[r2SCAN] CoZrSi (No. 62): average linear CTE at 1000 K = 8.3 10⁻⁶/K, average linear CTE at 1300 K = 8.2 10⁻⁶/K